Calculated properties

Compound	Space group	Case	Method	Remark	ΔE_sub [eV]
SrPd2SnAs	#67	Pb incorporated on the As sublattice, 1 in every 6 substituted	DFT (PBEsol)	-	0.87
Sn4SbP2	#166	Bi incorporated on the Sn sublattice (6-fold site), 1 in every 16 substituted	DFT (PBEsol)	-	0.19
Sr2GeO4	P21/c	Se substituting for O (site 1 of 4), 1 in 16	DFT (r2SCAN)	-	3.46
SrNi2Zn3	#191	Pt incorporated on the Ni sublattice, 1 in every 12 substituted	mBEEF	doubtful: it includes the strain energy of another functional's geometry	-1.26
Li2PdTeO6	#146	As incorporated on the Te sublattice, 1 in every 4 substituted	r2SCAN+rVV10	-	0.71
SrB2S4	R-3	As substituting for S (2-fold site), 1 in 24	PBEsol+D3(BJ)	doubtful: it includes the strain energy of another functional's geometry	2.92
Pb2TiNbO6	P4/mmm	Bi substituting for Pb, 1 in 8	DFT-LDA	doubtful: it includes the strain energy of another functional's geometry	1.67
In3Ga2AlN6	P2	C substituting for N (next to 2 Ga and 2 In), 1 in 12	SevenNet-l3i5 (machine-learned potential)	-	2.49
Hf2Ti3Nb3C4	#156	P incorporated on the C sublattice (site 3 of 4), 1 in every 16 substituted	SevenNet-l3i5 (machine-learned potential)	-	0.45
ScNi5Al4	P4/mmm	Cu substituting for Ni (14-fold site), 1 in 20	SevenNet-0 (machine-learned potential)	-	0.84
SnGeSe2	-	As substituting for Se (next to 2 Ge and 1 Sn) in a sheet, 1 in 16	hybrid DFT (HSE06)	-	1.61
La2CrAl3	#194	W incorporated on the Cr sublattice, 1 in every 6 substituted	r2SCAN+rVV10	-	0.71
hexagonal BiPO4	#152	Sb incorporated on the P sublattice, 1 in every 6 substituted	DFT (r2SCAN)	-	5.31
w-InN	-	Ta incorporated on the In sublattice, 1 in every 18 substituted	hybrid DFT (HSE06)	doubtful: it includes the strain energy of another functional's geometry	-1.52
Ti2PdZn	F-43m	Mn substituting for Ti (next to 4 Pd and 4 Ti), 1 in 16	DFT (r2SCAN)	-	0.24
Cu2SnCl6	#146	O incorporated on the Cl sublattice (site 2 of 2), 1 in every 24 substituted	r2SCAN+rVV10	-	0.75